* amorphous InGaZnO4 (cooled at 3 K/ps), O atom (bonded to 1 In, 1 Ga and 2 Zn; to 1 In, 1 Ga and 1 Zn without the defect; 3.16 Å from the defect) at interstitial H (charge -1; as a hydroxyl; nearest metals Ga at 2.4 Å, Ga at 2.4 Å, Zn at 2.5 Å, In at 3.1 Å and In at 3.2 Å): r2SCAN (remark: not checked against measurements; a learned potential made the glass; metals trap two of the electrons, and in HSE06 such forms are almost never as stable as charge +1; includes a lasting rearrangement of the glass; without the cell's charged background, about 0.2 eV higher per unit of positive charge; with the core hole its sign may differ) initial-state O 1s binding-energy shift (relative to its element's mean in the defect-free film) 0.31 eV, initial-state O 1s binding-energy shift (relative to the same atom without the defect) 0.04 eV